{"compound": "MgAuGa", "space_group": "Pnma", "method": "r2SCAN meta-GGA", "shear modulus [GPa]": 27, "Young's modulus [GPa]": 73}
{"compound": "Ca4CuB3N6", "space_group": "Im-3m", "method": "r2SCAN+rVV10", "shear modulus [GPa]": 44, "Young's modulus [GPa]": 115}
{"compound": "Ti6AlSnO", "space_group": "Pmn21", "method": "r2SCAN meta-GGA", "shear modulus [GPa]": 53, "Young's modulus [GPa]": 139}
{"compound": "Cs2TlAgCl6", "space_group": "Fm-3m", "method": "r2SCAN+rVV10", "shear modulus [GPa]": 14, "Young's modulus [GPa]": 37}